Simulation summary

We ran r2SCAN+rVV10 on Y4BiSe2 [Cmcm] and found that its occupation n_4d per Y atom is 2.2, its Y 4d-band center vs. E<sub>F</sub> (occupied states) is -2.56 eV, its occupation n_6s per Bi atom is 1.6, its Bi 6s-band center vs. E<sub>F</sub> (occupied states) is -11.49 eV, its occupation n_6p per Bi atom is 3.8 and its Bi 6p-band center vs. E<sub>F</sub> (occupied states) is -3.04 eV.
When Ca<sub>3</sub>O<sub>12</sub>Si<sub>3</sub>Y<sub>2</sub> [Ia-3d] is calculated with r2SCAN, the occupation n_4d per Y atom is 1.2, the normalized first moment of the occupied Y 4d projected density of states about the VBM is -2.75 eV, the occupation n_3p per Si atom is 0.9, the normalized first moment of the occupied Si 3p projected density of states about the VBM is -3.72 eV, the occupation n_2p per O atom is 5.2 and the normalized first moment of the occupied O 2p projected density of states about the VBM is -2.06 eV.
When BaGeSb [P-6m2] is calculated with r2SCAN+rVV10, the occupation n_5s per Sb atom is 1.7, the Sb 5s-band center vs. E<sub>F</sub> (occupied states) is -9.35 eV, the occupation n_5p per Sb atom is 3.8 and the Sb 5p-band center vs. E<sub>F</sub> (occupied states) is -2.91 eV.
We ran r2SCAN+rVV10 on LuCmSe3 [Cmcm] and found that its occupation n_5d per Lu atom is 1.9, its occupation n_4f per Lu atom is 14, its normalized first moment of the occupied Lu 4f projected density of states about the VBM is -4.71 eV, its number of electrons in occupied 6d states per curium atom is 1.9, its number of electrons in occupied 5f states per curium atom is 7.1 and its center of gravity of occupied Cm 5f states relative to the valence band edge E<sub>v</sub> is -3.29 eV.
When Al<sub>2</sub>Ga<sub>9</sub>Sr<sub>3</sub> [Immm] is calculated with r2SCAN, the occupation n_4s per Ga atom is 1.2, the Ga 4s-band center vs. E<sub>F</sub> (occupied states) is -6.25 eV, the occupation n_4p per Ga atom is 2.3, the Ga 4p-band center vs. E<sub>F</sub> (occupied states) is -3.14 eV, the occupation n_3p per Al atom is 2.1 and the Al 3p-band center vs. E<sub>F</sub> (occupied states) is -3.55 eV.
We ran r2SCAN on Ca6ZnIn [I4/mmm] and found that its occupation n_3d per Zn atom is 10, its Zn 3d-band center vs. E<sub>F</sub> (occupied states) is -7.16 eV, its occupation n_5s per In atom is 1.7, its In 5s-band center vs. E<sub>F</sub> (occupied states) is -5.29 eV, its occupation n_5p per In atom is 3.8 and its In 5p-band center vs. E<sub>F</sub> (occupied states) is -1.24 eV.
When Al<sub>3</sub>La<sub>5</sub>Pd<sub>2</sub> [Cmcm] is calculated with r2SCAN, the occupation n_3p per Al atom is 2.1 and the Al 3p-band center vs. E<sub>F</sub> (occupied states) is -1.51 eV.
We ran r2SCAN on TaNi2Ir [Amm2] and found that its occupation n_5d per Ta atom is 4.0, its Ta 5d-band center vs. E<sub>F</sub> (occupied states) is -3.63 eV, its occupation n_3d per Ni atom is 8.8, its Ni 3d-band center vs. E<sub>F</sub> (occupied states) is -2.24 eV, its occupation n_5d per Ir atom is 8.0 and its Ir 5d-band center vs. E<sub>F</sub> (occupied states) is -3.91 eV.
When AgAu<sub>2</sub>Te<sub>4</sub> [I4<sub>1</sub>/a] is calculated with r2SCAN+rVV10, the occupation n_4d per Ag atom is 9.8, the Ag 4d-band center vs. E<sub>F</sub> (occupied states) is -4.52 eV, the occupation n_5d per Au atom is 9.5, the Au 5d-band center vs. E<sub>F</sub> (occupied states) is -4.96 eV, the occupation n_5s per Te atom is 1.9 and the Te 5s-band center vs. E<sub>F</sub> (occupied states) is -11.54 eV.
We ran r2SCAN on Si<sub>4</sub>Y<sub>3</sub>Zn<sub>2</sub> [C2/m] and found that its occupation n_4d per Y atom is 2.4, its Y 4d-band center vs. E<sub>F</sub> (occupied states) is -2.48 eV, its occupation n_3d per Zn atom is 9.9, its Zn 3d-band center vs. E<sub>F</sub> (occupied states) is -8.16 eV, its occupation n_3p per Si atom is 3.2 and its Si 3p-band center vs. E<sub>F</sub> (occupied states) is -3.66 eV.
When AuNiRhSn [F-43m] is calculated with r2SCAN, the occupation n_3d per Ni atom is 9.0, the Ni 3d-band center vs. E<sub>F</sub> (occupied states) is -1.47 eV, the occupation n_4d per Rh atom is 8.6, the Rh 4d-band center vs. E<sub>F</sub> (occupied states) is -2.45 eV, the occupation n_5d per Au atom is 9.7 and the Au 5d-band center vs. E<sub>F</sub> (occupied states) is -4.91 eV.
When O<sub>8</sub>OsTc<sub>2</sub> [P-3m1] is calculated with r2SCAN+rVV10, the occupation n_5d per Os atom is 5.7, the normalized first moment of the occupied Os 5d projected density of states about the VBM is -3.67 eV, the occupation n_4d per Tc atom is 4.4, the normalized first moment of the occupied Tc 4d projected density of states about the VBM is -6.71 eV, the occupation n_2p per O atom is 4.7 and the normalized first moment of the occupied O 2p projected density of states about the VBM is -5.48 eV.